r2SCAN+rVV10 gives wurtzite AlN with Sc on 27.1% of the cation sites ((0001) film at +1% biaxial strain, one quasi-random Al35Sc13N48 cell) a mean Born effective charge of Al (perpendicular to c) of 2.62 e, a mean Born effective charge of Al (along c) of 2.76 e, a mean Born effective charge of Sc (perpendicular to c) of 2.97 e, a mean Born effective charge of Sc (along c) of 3.26 e, a mean Born effective charge of N (perpendicular to c) of -2.72 e and a mean Born effective charge of N (along c) of -2.90 e.